Crystal & Space group & Case & Theory & Result \\
\hline
WSbBi & C2/m & - & r2SCAN+rVV10 & calculated density 11.18 g/cm3; mean nearest-neighbour distance 2.884 Å; lattice parameter along the a axis 4.587 Å; b-axis length 4.587 Å; c 14.71 Å; lattice parameter β (conventional cell) 98.93 ° \\
MoAsF6 & R-3 & - & r2SCAN & calculated density 4.233 g/cm3; mean nearest-neighbour distance 2.051 Å; lattice parameter along the a axis 5.166 Å; c 14.51 Å; average nearest-neighbor distance at the 6-coordinate As site 2.050 Å \\
BiCaF$_{6}$ & P$\bar{3}$ & - & PBEsol & calculated density 3.480 g/cm3; mean nearest-neighbour distance 2.132 Å; lattice parameter along the a axis 6.216 Å; c 15.53 Å \\
PtCo$_{5}$MoTa & C2 & - & PBEsol & calculated density 13.21 g/cm3; mean nearest-neighbour distance 2.485 Å; lattice parameter along the a axis 9.801 Å; b-axis length 8.869 Å; c 6.685 Å; lattice parameter β (conventional cell) 95.88 ° \\
NiInCu$_{2}$F$_{8}$ & Cmmm & - & rev-vdW-DF2 & calculated density 4.899 g/cm3; mean nearest-neighbour distance 2.048 Å; lattice parameter along the a axis 6.717 Å; b-axis length 7.157 Å; c 6.382 Å; average nearest-neighbor distance at the 6-coordinate Cu site 2.121 Å \\
Ba$_{2}$SnAsBi & Cmc2$_{1}$ & - & r2SCAN & calculated density 5.958 g/cm3; mean nearest-neighbour distance 3.073 Å; lattice parameter along the a axis 4.598 Å; b-axis length 21.53 Å; c 7.625 Å; average nearest-neighbor distance at the 2-coordinate Sn site 2.825 Å \\
Al$_{2}$NiPt$_{2}$Ru$_{3}$ & P4/mmm & - & PBEsol & calculated density 12.55 g/cm3; mean nearest-neighbour distance 2.595 Å; lattice parameter along the a axis 2.755 Å; c 14.05 Å; average nearest-neighbor distance at the 12-coordinate Pt site 2.732 Å \\
Sn$_{5}$Au$_{6}$ & C2/c & - & PBEsol & calculated density 12.14 g/cm3; mean nearest-neighbour distance 2.776 Å; lattice parameter along the a axis 11.96 Å; b-axis length 7.705 Å; c 10.67 Å; lattice parameter β (conventional cell) 98.86 ° \\
C$_{4}$H$_{10}$N$_{4}$Se$_{2}$ & P$\bar{1}$ & pressure: 4 GPa & HSE06+D3 & calculated density 2.557 g/cm3; mean nearest-neighbour distance 1.149 Å; mean first-shell distance at the Se site 1.841 Å \\
CoAg3 & Pm-3m & - & r2SCAN & calculated density 9.825 g/cm3; mean nearest-neighbour distance 2.838 Å; lattice parameter along the a axis 4.014 Å; average nearest-neighbor distance at the 12-coordinate Ag site 2.838 Å \\
AgCa$_{2}$SbS$_{4}$ & Imma & Imma ordering, 46% unlike pairs & r2SCAN & calculated density 4.062 g/cm3; mean nearest-neighbour distance 2.789 Å; lattice parameter along the a axis 7.896 Å; b-axis length 8.066 Å; c 11.25 Å \\
Cu$_{2}$SrS$_{4}$ & I4$_{1}$/a & - & r2SCAN & calculated density 3.884 g/cm3; mean nearest-neighbour distance 2.327 Å; average nearest-neighbor distance at the 2-coordinate S site 2.232 Å \\